Task: estimate the r2SCAN result for the La-Mg-Ni-Ga compound LaMgNiGa₂ (Imm2).
Answer: cell volume per atom 19.8 Å^3/atom